Computed values

## hexagonal HfZr2 [P-62m]
r²SCAN results
interband ε_2 averaged over 800–2500 nm: 40

## rhombohedral CeCr(BO3)2 [R-3]
r2SCAN+U results
μ_0M_s: 0.43 T

## InTa3Se6 [P63/mcm]
r2SCAN+rVV10 results
bulk modulus B: 33 GPa

## orthorhombic PdAu14Sn [Amm2]
r²SCAN results
Sn 5p orbital occupancy per atom: 2.8
Sn 5p-band center vs. E_F (occupied states): -4.46 eV

## orthorhombic BaSrCdAsP [Cmc21]
r2SCAN+rVV10 results
energy spacing of the two uppermost valence bands: 0.03 eV

## orthorhombic Sr2InN [Cmcm]
r2SCAN+rVV10 results
EFG tensor eigenvalue V_zz for In: 15.0 ×10²¹ V/m²
EFG asymmetry (In): 0.32
unsigned quadrupole coupling constant (QCC) of In: 281 MHz
highest ν_NQR(In): 46.4 MHz
EFG tensor eigenvalue V_zz for N: 1.25 ×10²¹ V/m²
EFG asymmetry (N): 0.74

## MgZn2Al [Cmcm]
r²SCAN results
free-carrier plasma energy without interband screening: 5.91 eV
lowest of the three principal unscreened plasma energies: 4.73 eV
lowest plasmon energy ħω_pl: 12.94 eV
localized surface plasmon resonance quality factor −ε_1/ε_2 at 633 nm: 0.41
solar-weighted absorptance of an optically thick sample: 26 %
luminous transmittance of a 10 nm thick film: 7 %

## monoclinic RbNa3WO5 [C2/m]
r2SCAN with spin–orbit coupling results
magnitude of the valence-band spin splitting: 0.00 meV
valence-band spin-splitting coefficient α: 0.00 eV Å
spin splitting Δ_CB: 0.00 meV
spin-splitting parameter α of the conduction band: 0.00 eV Å